Calculations on Ga-site Ti at an a-type TED in GaN (space group P6₃mc) (Burgers vector 1/3⟨11-20⟩, line along [0001], glide plane (1-100), core structure: 8 ring, one defect per 10.4 Å of line) with r2SCAN meta-GGA yield a distance from Ti to its nearest atom (at the core, charge +1) of 1.84 Å, a Löwdin charge of Ti (at the core, charge +1) of 1.37 e, a distance of its best site from the core's centre (charge +1) of 2.4 Å and an excess Voronoi volume of its best site in the clean core (charge +1) of 10.7 %.
Calculations on an extra Ti atom in amorphous Si3N4 (charge +3, mean over cells' lowest sites) with r2SCAN meta-GGA (remark: this method missed its lab check; a learned potential made the glass; the guest binds to a flaw of the glass in some cells) yield a distance from Ti to its nearest atom of 1.96 Å.